Calculated properties

## Ta2O5 [Pmmn], (010) surface, 19.7 Å film
HSE06@PBE results
electron affinity (EA): 3.94 eV
experimental value: Ta2O5 (phase not stated): electron affinity = 3.3 eV

## WSSe, neutral S-on-W antisite in a sheet, 36-atom cell
DFT-r2SCAN results
remark: doubtful
ionization energy: 4.90 eV

## MoWTe2Se2 [P3m1], Se-site As (As_{Se}) (next to 3 W), 25% As-doped
DFT-PBE results
calculated HOMO-LUMO gap: 0.000 eV

## PtCdPb, film with its surfaces parallel to the (110) planes, with a thickness of about 9 Å
DFT-PBEsol results
electronic density of states near the Fermi level (within about 0.2 eV): 0.466 states/eV per atom